First-principles data

compound  system  theory  remark  result
a-InGaZnO (In:Ga:Zn = 3:1:2)  O atom (bonded to 2 In and 2 Zn at 1.94 to 2.42 Å), sample 2, generated by quenching, no defect introduced  r2SCAN  such values missed their lab check; a learned potential made the glass  quadrupole coupling C_Q of ¹⁷O -2.65 MHz; field-gradient asymmetry η 0.35
a-InGaZnO (In:Ga:Zn = 10:1:1)  O atom (bonded to 3 In at 2.10 to 2.11 Å), sample 3, generated by quenching, no defect introduced  r2SCAN  such values missed their lab check; a learned potential made the glass  quadrupole coupling C_Q of ¹⁷O -4.75 MHz; field-gradient asymmetry η 0.84
amorphous InGaZnO4 (a-InGaZnO4)  O atom (bonded to 1 In and 3 Zn; 2.70 Å from the defect) at an O vacancy holding one H (charge -1; as H on metal; the missing O was bonded to 2 Ga and 1 Zn; nearest metals Ga at 1.9 Å, Zn at 2.1 Å, Ga at 2.7 Å, Ga at 3.1 Å and Zn at 3.4 Å)  LAK on r2SCAN geometries  such values missed their lab check; a learned potential made the glass; it may ionize in a larger cell; metals trap two of the electrons, and in HSE06 such forms are almost never as stable as charge +1  quadrupole coupling C_Q of ¹⁷O -2.41 MHz
amorphous In-Ga-Zn oxide (In:Ga:Zn = 1:3:2)  O atom (bonded to 1 In and 2 Ga at 1.85 to 2.08 Å), defect-free, quenched sample 2  HSE06 on r2SCAN geometries  such values missed their lab check; a learned potential made the glass  quadrupole coupling C_Q of ¹⁷O 5.15 MHz
a-InGaZnO (In:Ga:Zn = 4:2:3)  O atom (bonded to 3 In and 1 Zn at 1.95 to 2.28 Å), sample 3, generated by quenching, no defect introduced  r2SCAN with semicore states  such values missed their lab check; a learned potential made the glass  quadrupole coupling C_Q of ¹⁷O -2.15 MHz
amorphous ternary oxide containing indium and gallium in a mole ratio of 3 to 1  O atom (bonded to 2 In and 1 Ga at 1.78 to 2.18 Å), sample 2, generated by quenching, no defect introduced  LAK on r2SCAN geometries  such values missed their lab check; a learned potential made the glass  quadrupole coupling C_Q of ¹⁷O 4.24 MHz
amorphous In-Ga-Zn oxide (In:Ga:Zn = 1:1:4)  O atom (bonded to 1 Ga and 2 Zn at 1.79 to 1.96 Å), defect-free, quenched sample 4  HSE06 on r2SCAN geometries  such values missed their lab check; a learned potential made the glass  quadrupole coupling C_Q of ¹⁷O 4.55 MHz
a-InGaZnO (In:Ga:Zn = 5:1:6)  O atom (bonded to 2 In and 1 Zn; 2.87 Å from the defect) at an O vacancy holding two H (charge +2; as one H on metal and a hydroxyl; the missing O was bonded to 3 In; nearest metals In at 2.0 Å, In at 2.3 Å, In at 2.6 Å, In at 2.9 Å and In at 3.3 Å)  HSE06 on r2SCAN geometries  such values missed their lab check; a learned potential made the glass  quadrupole coupling C_Q of ¹⁷O 5.21 MHz